When GaSiTe [R3̄m, No. 166] is calculated with r²SCAN, the net magnetic moment μ is 0.00 μB per atom. When SrGa₂As₂O₇(011̄2) surface [R32, No. 155] is calculated with r²SCAN, the surface energy per unit area is 0.82 J/m2. We ran r²SCAN on LaTeCl [P4/nmm, No. 129] and found that its net magnetic moment μ is 0.00 μB per atom. We ran r²SCAN on Ba₃Cu₄As₄(011) surface [C2/m, No. 12] and found that its surface energy per unit area is 0.66 J/m2. When Ti₃PbN [Cmcm, No. 63] is calculated with the Boltzmann equation for a metal (r2SCAN, scaled by Ziman's formula, with PBEsol's spin-orbit correction), the electrical resistivity due to phonon scattering at 77 K in the Ziman approximation, using r2SCAN with any correction for spin-orbit interaction is 7.52 μΩ cm. We ran HSE06 on spinel Y₂CdS₄ [Fd3̄m, No. 227] and found that its calculated bandgap energy is 2.11 eV. When CsHgI₃ [Pmma, No. 51] is calculated with r2SCAN+rVV10, the electron DOS mass is 0.38 mₑ, the density of states effective mass of holes m_dh is 6.33 mₑ, the smallest splitting between the lowest and next conduction bands near the conduction band minimum is 0.25 eV, the smallest principal value of the conduction-band effective mass tensor is 0.28 mₑ, the electron effective mass in the heaviest direction is 0.56 mₑ and the magnitude of the exchange splitting of the conduction band edge is 0.00 eV. We ran r²SCAN on LaNi₃Ge₂(101̄2) surface [P6₃/mmc, No. 194] (treated as non-magnetic) and found that its surface energy per unit area is 1.49 J/m2. When MgZn₇Se₈ [F4̄3m, No. 216] is calculated with HSE06, the E_form is -0.94 eV/atom. We ran r²SCAN on NbMoB₂ [Amm2, No. 38] and found that its G-modulus is 202 GPa and its Young's modulus is 494 GPa. When KCu₆P₂ [P4/mmm, No. 123] is calculated with r²SCAN, the root mean square Fermi velocity is 6.22 10⁵ m/s, the ω_p (E ∥ a) is 5.58 eV, the b-axis plasma frequency is 5.58 eV and the plasma frequency for light polarized along c is 1.27 eV. We ran phonons alone in r2SCAN, at 300 K on Mg2Ag5Cd5 [C2/m] and found that its r2SCAN electron mean free path at 300 K is 21.2 nm. We ran r2SCAN, with HSE06's ε∞ on Mn2InMo3Se8 [R-3m] and found that its static dielectric constant is 12.2. When Hf₃CuO [Cmcm, No. 63] is calculated with r²SCAN, the net magnetic moment μ is 0.00 μB per atom. When D019 Ti₃Ga [P6₃/mmc, No. 194] is calculated with r2SCAN, from the Fermi surface, the average plasma frequency ω_p is 2.43 eV. When CdMn2O4 [I41/amd] is calculated with Boltzmann equation in r2SCAN+U, the relative contribution of phonon coherences to the lattice thermal conductivity at 300 K (BTE, r2SCAN+U) is 5.78 % and the average frequency-normalised phonon broadening at 300 K at the r2SCAN+U level is 1.9 %. When GeAs4O12 [Pbcn] is calculated with HSE06, on the structure from r2SCAN, the HSE06 electronic dielectric constant is 2.60. When GdZnAl(112̄4) surface [P6₃/mmc, No. 194] is calculated with r²SCAN, the surface energy per unit area is 1.26 J/m2. When Pd₅SnSe₂ [I4/mmm, No. 139] is calculated with r2SCAN+rVV10, the energy width of the hyperbolic regime is 0.00 eV, the chroma in the L*a*b* color space is 2, the CIE L* is 82, the a* is 0.00, the b* is -2 and the minimum plasma frequency over polarization directions is 1.90 eV. When Ce₂CoSi₂ [C2/m, No. 12] is calculated with r²SCAN, the E_form is -0.63 eV/atom. We ran r2SCAN+rVV10 on BiIn₂Te₃ [P3̄m1, No. 164] and found that its spin polarization of the current (negative for minority spin) is 0.00 %, its root mean square Fermi velocity is 6.96 10⁵ m/s, its smallest principal value of the plasma frequency tensor is 4.08 eV, its ρ_0λ is 21.6 10⁻¹⁶ Ω m², its best-axis resistivity scaling figure of merit ρ_0 × λ is 20.9 10⁻¹⁶ Ω m² and its ρ_0λ along the worst transport axis is 21.9 10⁻¹⁶ Ω m². We ran G0W0 from r2SCAN on lithium bichromate [C2/c, No. 15] and found that its calculated minimum direct band gap (G0W0+SOC) is 4.91 eV and its calculated G0W0+SOC direct–fundamental gap difference is 0.10 eV. We ran G0W0 from r2SCAN on sodium yttrium double molybdate [I4̄, No. 82] and found that its onset energy of fast electron-initiated impact ionization (G0W0) is 9.39 eV, its calculated G₀W₀ bandgap E_g entering the impact ionisation rates is 5.36 eV, its hole energy at the onset of rapid impact ionization from G₀W₀ is 16.9 eV and its G0W0 electron lifetime at 15 eV above the CBM is 1.28 fs. When the (201) surface of Ti4ON [P2/m] is calculated with r²SCAN, the surface energy per unit area is 2.14 J/m2. We ran r²SCAN on V₂Sb₂₄O₄₁(101) surface [P222, No. 16] and found that its surface energy per unit area is 0.24 J/m2. When Ga8SiO14 [Pmc21] is calculated with r2SCAN with independent particles and HSE06's gap, the Abbe number V_d is 43.6, the variation of the optical absorption onset with polarisation is 0.16 eV, the IPA optical dielectric constant is 2.99, the photovoltaic efficiency limit for an absorber thickness of 500 nm is 0.0 % and the optical absorption coefficient α at 589 nm is 0.00 per μm. When YSc₃O₆ [P2₁/m, No. 11] is calculated with r2SCANh, the high-frequency dielectric constant ε_∞ is 4.28, the lowest zone-center optical phonon frequency is 95 1/cm and the highest zone-centre vibrational frequency including the LO shift is 730 1/cm. We ran r²SCAN on Mg₂SnSiN₄ [Pmn2₁, No. 31] and found that its calculated density is 4.31 g/cm^3, its formation energy with respect to competing phases is 32 meV/atom and its E_coh is 4.72 eV/atom. When ZrPtGa [P6̄2c, No. 190] is calculated with r²SCAN, the calculated bandgap energy is 0.00 eV. We ran r²SCAN on Fe₅Al₂Si [I4/mmm, No. 139] and found that its volume per atom is 11.8 Å^3/atom. When Mg₃ZnTe₄ [P4̄3m, No. 215] is calculated with r2SCAN0, the static dielectric constant is 7.7. When the (310) surface of Rb2TeSe4 [C2/m] is calculated with r2SCAN+rVV10, the surface energy per unit area is 0.34 J/m2.